| crystal | symmetry | case | theory | remark | result | expt. |
|---|---|---|---|---|---|---|
| Ag | - | - | r2SCAN | - | D(E) averaged from about 0.2 eV below to about 0.2 eV above EF 0.258 states/eV per atom; mean carrier speed at the Fermi energy 14.69 10⁵ m/s; shear modulus (VRH average) 29.75 GPa; VRH Young's modulus 81.49 GPa; C11 125.2 GPa; C12 93.69 GPa | shear modulus = 29 GPa (polycrystal, cast block, average over directions, torsion), Young's modulus = 82.7 GPa (fcc), C11 = 120 GPa (fcc, single crystal, 298 K), C12 = 89.7 GPa (fcc, single crystal, 298 K) |
| VBiAs₂Br₂ | Pmm2, No. 25 | - | LDA | - | total magnetic moment per atom 0.0 μ_B/atom | - |
| Hg₅S₂Se₂Te | Imm2, No. 44 | Imm2 order with 29% unlike pairs | PBE | - | cell volume per atom 31 Å³ per atom | - |
| V₂CN | P4/mmm, No. 123 | -0.8% biaxial strain in the (110) plane | PET-OMat-S (machine-learned potential) | without LO-TO splitting | highest-frequency Γ mode without LO–TO splitting 648 cm^-1 | - |